Computed values

- Pca2_1 Hf0.5Zr0.5O2:Ca with 3.12% Ca on the cation sublattice and 1.56% compensating plus 1.56% uncompensated V_O on the O sublattice, stress-free boundary conditions, one quasirandom Zr16Hf15CaO62 simulation cell, whole-cell polarization switching that swaps polar and spacer layers: r2SCAN+rVV10 volume per cation at the transition state 33.65 Å³, theoretical band gap (at the transition state) 1.44 eV
- A-lanthanum oxide, Ti_i defect, chemical potentials referenced to the elemental phases: hybrid DFT (HSE06) (remark: a lower state may be missing; a hybrid suits this metal reservoir poorly; not checked against measurements) formation energy ΔE_f with the Fermi level at the center of the bandgap -0.58 eV, most stable charge state with the Fermi level at midgap 4 e, formation energy (charge +4, Fermi level at VBM) -11.13 eV, formation energy (charge +2, Fermi level at VBM) -4.99 eV, formation energy (charge +1, Fermi level at VBM) -1.02 eV, formation energy (charge -2, Fermi level at VBM) 13.71 eV
- the gas-phase dissociative ionization e⁻ + SiCl2I → SiClI + Cl⁺ + 2 e⁻: PBE0-D3(BJ)//ωB97X-D3(BJ) (remark: not checked against measurements) thermodynamic threshold energy at 0 K 16.02 eV
- Si–Si bond-breaking reaction of Si(SiH3)F2-SiH3, a cluster model for silicon, with HF plus HCl in water, direct reaction with 1 molar preassociated etchant, no adduct formed, 3 added explicit waters, not the lowest path identified: DLPNO-CCSD(T)/CBS//B3LYP-D4 plus ωB97M-V/SMD solvation (remark: this method missed its lab check) ΔG‡(25 °C, largest rise from reactants or any earlier minimum) 112.9 kJ mol⁻¹
- wurtzite aluminum nitride, Ti_Al-C_N complex, lowest-energy configuration for each charge state: hybrid DFT (HSE06) (remark: not checked against measurements) shift of the defect formation energy on -1.5% hydrostatic volume change, q = +1, Fermi level pinned at the valence band maximum 116 meV, shift of the defect formation energy on +1.5% hydrostatic volume change, q = +1, Fermi level pinned at the valence band maximum -112 meV, formation energy at -2% (001) biaxial strain relative to the unstrained crystal, charge state +1, Fermi level at the valence band maximum 249 meV, formation energy at +2% (001) biaxial strain relative to the unstrained crystal, charge state +1, Fermi level at the valence band maximum -236 meV, formation enthalpy change of the defect in charge state +1 with uniaxial loading along [100] to -1% strain, preferred orientation, Fermi energy at the valence-band edge 38 meV, formation enthalpy change of the defect in charge state +1 with uniaxial loading along [100] to +1% strain, preferred orientation, Fermi energy at the valence-band edge -41 meV
- orthorhombic nickel monosilicide (space group Pnma), substrate-free layer, 0.84 nm thick, parallel to the (001) plane, 12 atomic layers, Si termination top and bottom, bulk-truncated d_12(Si–Ni) = 0.59 Å, ordered O adatoms (5.9 nm⁻²) on the top face only, 300 K, I ∥ [100]: RPBE on rescaled r2SCAN geometries (remark: not checked against measurements; for the clean film: a slightly lower magnetic state may exist) ballistic conductance relative to the clean film along the same crystal direction 0.834
- gaseous V(tBu)Cl3: ωB97M-V//PBE0-D3(BJ) ground-state spin multiplicity (2S+1) 2
- polar orthorhombic (Pca21) Hf0.5Zr0.5O2 with Te on 12.5% of the cation sites, stress-free, one quasi-random Hf14Zr14Te4O64 cell, uniform polarization reversal with oxygen crossing the cation planes, through Pbcm: DFT (r2SCAN) (remark: the same calculation in r2SCAN+rVV10 missed its lab check; real films switch at far lower fields) forward intrinsic coercive field (maximum-slope estimate from the switching path) 17.7 MV/cm, intrinsic E_c from the steepest slope of the path (backward) 19.0 MV/cm
- isolated neutral Ga–Ba diatomic system, lowest-lying state found, central collision (b = 0), energy in the centre-of-mass frame: scalar-relativistic ωB97M-V (remark: not checked against measurements) internuclear separation at closest approach for E = 1000 eV 0.659 Å, internuclear separation at closest approach for E = 3000 eV 0.4673 Å
- the gas-phase dissociative ionization e⁻ + ZnCl(NiPr2) → ZnCl + NiPr2⁺ (rearranged) + 2 e⁻: PBE0-D3(BJ)//ωB97X-D3(BJ) (remark: not checked against measurements) thermodynamic threshold energy at 0 K 8.04 eV
- step-and-terrace 4H-SiC(000-1) surface, H-covered, with a step height of one bilayer, reaction H(g) + H* → H2(g) (abstraction by a radical) at a surface Si atom at a step's edge, surface cell area 2.62 nm²: rev-vdW-DF2//r2SCAN+rVV10 (remark: not checked against measurements) E_rxn (separated products vs. separated reactants) -0.89 eV
- amorphous In-Ga-Zn-O (In:Ga:Zn = 2:2:1), O atom (bonded to 2 In and 1 Ga at 1.79 to 2.21 Å), quenched structure 5, no defects: HSE06 on r2SCAN geometries (remark: such values missed their lab check; a learned potential made the glass) ¹⁷O quadrupole coupling C_Q (eQV_zz/h) 4.19 MHz
- cubic Li2AgAl (space group F-43m): DFT (PBEsol) (remark: not checked against measurements) ρ₀ × λ, isotropic constant electron mean free path 8.77 ×10⁻¹⁶ Ω m²
- layered hexagonal (held flat) GaN with Y on 4.17% of the cation sites, stress-free, one quasi-random Ga46Y2N48 cell: DFT (PBEsol) (remark: the same calculation in HSE06 missed its lab check) theoretical band gap (counting any defect levels) 1.35 eV
- loss of one Cl from SiCl3OC(CH3)(CHC(CH3)(O))* to form SiCl2OC(CH3)(CHC(CH3)(O))* and Cl* on mixed Co/Si-terminated CoSi(100): harmonic transition-state theory on RPBE//rev-vdW-DF2 log10 of the reverse reaction rate per site in s⁻¹ at unit coverages and 300 °C -4.2, log10 of the reactive sticking coefficient at 300 °C -13.1
- AlCl3 on Si(100)-(2×1) with each dimer atom capped by a single H, non-dissociative adsorption, θ = 0.85 nm⁻²: HSE06-D3//r2SCAN+rVV10 (remark: not checked against measurements; counts from the monomer, though the vapour can be largely dimers) E_ads (negative for stable adsorption) -0.93 eV
- the reaction Hf(NH3)* → Hf(NH2)* + H* on Hf/N-terminated HfN(100): rev-vdW-DF2 (remark: this method missed its lab check; the program warned about an electronic state; the barrier may be too low, as DFT didn't follow the whole path) activation barrier relative to the adsorbed reactant 0.33 eV
- Σ53 (6-41)[11-2] symmetric tilt grain boundary in bcc W: DFT (r2SCAN) (remark: this method missed its lab check) excess energy of the grain boundary per unit area 2.862 J/m², V_xs/A 0.34 Å
- Ru_2 on clean GaN(10-10), putative global minimum, unreacted with the surface: HSE06+D3(BJ)//r2SCAN+rVV10 (remark: the same calculation in r2SCAN+rVV10 missed its lab check) cluster binding energy per atom vs. separated adatoms on the surface (positive = bound) 0.91 eV, dissociation energy for loss of one atom as an isolated adatom 1.81 eV, average binding energy per atom of the supported cluster, free-atom reference (positive = bound) 3.67 eV
- (Li, P)-codoped w-AlN with Li on 4.17% and P on 4.17% of cation sites, fully relaxed, single Al44Li2P2N48 SQS: DFT-LDA (remark: not checked against measurements) a 3.083 Å, lattice parameter c 4.935 Å
- the reaction SiH4* → SiH3* + H* on Mo(110) precovered with 10.7 O per nm², 1.12 nm² cell: rev-vdW-DF2 (remark: the layer has a lower arrangement that the search missed) TS Si···H distance (bond cleavage) 1.98 Å, absolute value of the transition-state imaginary frequency, frozen slab 145 cm⁻¹, q_Bader(ads) at the TS -0.14 e, zero-point energy contribution to the forward activation barrier -0.04 eV
- amorphous In-Ga-Zn oxide (In:Ga:Zn = 4:2:3), O atom (of a hydroxyl; neighbours Ga at 1.93 Å (which has 4 O), In at 2.28 Å (6 O); H at 1.010 Å; 1.01 Å from the defect) at interstitial H (charge +1; as a hydroxyl; nearest metals Ga at 2.4 Å, In at 2.7 Å, Ga at 2.8 Å, In at 2.8 Å and In at 2.8 Å): HSE06 on r2SCAN geometries (remark: such values missed their lab check; a learned potential made the glass; the sign means little, as η is near 1) ¹⁷O quadrupole coupling C_Q (eQV_zz/h) 4.06 MHz, EFG asymmetry parameter η 0.99
- a-HfO2 with an OH site density of 6.7 sites/nm², reaction O-H* + HfCp(NMe2)3 → O-Hf(C5H5)(NMe2)2* + HNMe2 (HfCp(NMe2)3 = (cyclopentadienyl)tris(dimethylamido)hafnium) at a full inhibitor layer of trimethoxy(propyl)silane (bound by Si(nPr)(OMe)3 + H* → SiC5H13O2* + CH4O; 2.5 per nm²), 1.19 nm² surface unit cell: rev-vdW-DF2//r2SCAN+rVV10 (remark: not checked against measurements; from a constrained structure, not a true saddle; one patch of a glass that a learned potential made) energy of the transition state with respect to the separated reactants 3.71 eV, surface reaction barrier starting from the adsorbed state 4.32 eV, ΔE_TS, inhibited minus uninhibited surface, each at its best site 5.11 eV
- transfer of the acetylacetonate ligand from adsorbed Al(acac)I to the Al/Co-terminated CoAl(110) surface to give adsorbed AlI, acac: acetylacetonate: rev-vdW-DF2 (remark: this method missed its lab check; a pose with a barely broken bond is lower; the saddle has no imaginary mode on a rigid slab; DFT didn't follow the whole path) activation barrier relative to the adsorbed reactant 0.90 eV
- amorphous MoO3 with 4.1 OH/nm² (model of the native oxide on Mo), reaction O-H* + Hf(NMe2)4 → O-Hf(NMe2)3* + HNMe2 (Hf(NMe2)4 = tetrakis(dimethylamido)hafnium) at a full inhibitor layer of butanethiol (bound by BuSH + OH* → C4H9S* + H2O; 4.1 per nm²), less one molecule per cell,, surface cell area 1.46 nm², p = 10 Pa: transition-state theory on optB88-vdW//r2SCAN+rVV10 (remark: not checked against measurements; an upper limit; one patch of a glass that a learned potential made; with estimated vibrations) common logarithm of the net per-site reaction rate in s⁻¹ at 150 °C, competition from other reactions ignored 4.1, common logarithm of the net per-site reaction rate in s⁻¹ at 250 °C, competition from other reactions ignored 4.1, common logarithm of the net per-site reaction rate in s⁻¹ at 350 °C, competition from other reactions ignored 4.0
- BN (space group F-43m), P on N's site at the intrinsic stacking fault on (111), charge 0: HSE06 on r2SCAN geometries (remark: not checked against measurements) ΔE_seg (site adjacent to the fault plane, nearest position, negative = segregation favored) -0.154 eV
- Mg atom inserted into amorphous SiBCN containing 8% H, q = +2, midgap Fermi level, mean over the most stable site in each supercell: DD-PBE0 on r2SCAN geometries (remark: not checked against measurements; the glass is a bond-switching model; the guest binds to a flaw of the glass in some cells; the glass settled further in some cells) solution energy referenced to the isolated Mg atom -2.64 eV
- amorphous-phase InGaZnO4, O atom (bonded to 2 In, 1 Ga and 1 Zn; 3.06 Å from the defect) at interstitial H (charge -1; as a hydroxyl; nearest metals Ga at 2.4 Å, Ga at 2.6 Å, Zn at 2.9 Å, In at 2.9 Å and Zn at 3.0 Å): DFT (r2SCAN) (remark: not checked against measurements; a learned potential made the glass; it may ionize in a larger cell; metals trap two of the electrons, and in HSE06 such forms are almost never as stable as charge +1; includes a lasting rearrangement of the glass; without the cell's charged background, about 0.2 eV higher per unit of positive charge; with the core hole its sign may differ) O 1s binding energy shift in the initial-state approximation, relative to the O mean in the pristine film -0.26 eV, initial-state O 1s core-level binding energy shift relative to the same atom in the defect-free structure 0.04 eV
- W at the Σ3 (112)[1-10] symmetric tilt grain boundary in fcc Ir, one solute atom per 0.72 nm²: DFT (PBEsol) (remark: only its sign in r2SCAN was checked against measurements) Δ(2γ_int) per solute atom in the Rice-Wang model, solute at its most stable site on either fracture surface (negative = embrittling) -0.27 eV
- gas-phase dissociation ZnEtBr → ZnBr + C2H5: ωB97M-V//ωB97X-D3(BJ) (remark: not checked against measurements) bond dissociation energy at 0 K 2.89 eV
- reaction NH3* + Cl* → NH2* + HCl* on the Al/Sc-terminated Al3Sc(111) surface: rev-vdW-DF2 TS N···H distance (bond cleavage) 1.75 Å, length of the forming H-Cl bond in the transition state 1.39 Å, absolute value of the transition-state imaginary frequency, frozen slab 183 cm⁻¹, q_Bader(ads) at the TS -0.88 e, zero-point energy contribution to the forward activation barrier -0.14 eV
- Pt(111) (clean surface), reaction [C5H6O2]H* + MoO2Cl2 → [C5H6O2]MoOCl2(OH)* at a full inhibitor layer of acetylacetone (enol) (bound by Hacac → C5H7O2* + ½ H2; 2.4 per nm²), 1.67 nm² surface unit cell: r2SCAN+rVV10 q_B(reacting H, TS) from Bader charge analysis 0.64 e, q_B(reacting Mo, TS) from Bader charge analysis 2.51 e